r2SCAN gives MgGa2SiN4 (space group I-42m, tetragonal) (temperature: 600 K) a phonon frequency at 50% of cumulative κ_lat (grain size 100 nm) of 139 cm⁻¹ and a phonon frequency at 90% of cumulative κ_lat (grain size 100 nm) of 287 cm⁻¹. r2SCAN gives Y2O2Te (space group I4/mmm, tetragonal) an ωLO,max of 566 cm⁻¹. r2SCAN gives delta-Y2S3 (temperature: 600 K) a κL along a in a single 100 nm grain of 1.2 W/mK, an intragrain lattice thermal conductivity along b for a grain size of 100 nm of 1.8 W/mK and a phonon thermal conductivity in the c direction inside one 100 nm grain of 1.0 W/mK. r2SCAN gives SrZnOS (space group Cmc21, orthorhombic) an elastic tensor component C44 of 27.1 GPa, an elastic tensor component C55 of 22.4 GPa and an elastic tensor component C66 of 43.2 GPa. r2SCAN+U and HSE06 predicts that RbFeCl3·2H2O (space group Pcca, orthorhombic) has a frequency ω of the strongest infrared-active mode of 3487 cm⁻¹, an integrated intensity of the strongest infrared absorption band of 2093 km/mol, a total integrated IR intensity of 7218 km/mol and an ωLO,max of 3545 cm⁻¹. HSE06 + SOC predicts that Na2Cu4S3 (space group C2/m, monoclinic) has a ratio of electrical conductivity to relaxation time along the highest-conductivity axis at 600 K without doping of 0.0037 ×10¹⁸ per Ω m s, a ratio of electrical conductivity to relaxation time along the highest-conductivity axis at 900 K without doping of 0.088 ×10¹⁸ per Ω m s, an undoped conductivity-to-relaxation-time ratio in the second most conductive principal direction at 600 K of 0.0022 ×10¹⁸ per Ω m s, an undoped conductivity-to-relaxation-time ratio in the second most conductive principal direction at 900 K of 0.050 ×10¹⁸ per Ω m s, an electrical conductivity divided by relaxation time (undoped, third-best conducting axis, 600 K) of 0.00094 ×10¹⁸ per Ω m s and an electrical conductivity divided by relaxation time (undoped, third-best conducting axis, 900 K) of 0.017 ×10¹⁸ per Ω m s. r2SCAN predicts that ZrSnO4 (space group C2/c) has an rms vibrational amplitude of zirconium along a single axis at T = 298 K of 0.059 Å, an rms vibrational amplitude of tin along a single axis at T = 298 K of 0.056 Å and an rms vibrational amplitude of oxygen along a single axis at T = 298 K of 0.074 Å. r2SCAN predicts that K2MgRuH6 (space group P-3m1, trigonal) (temperature: 300 K) has a κL along a in a single 100 nm grain of 2.4 W/mK, an intragrain lattice thermal conductivity along b for a grain size of 100 nm of 2.4 W/mK and a phonon thermal conductivity in the c direction inside one 100 nm grain of 9.8 W/mK.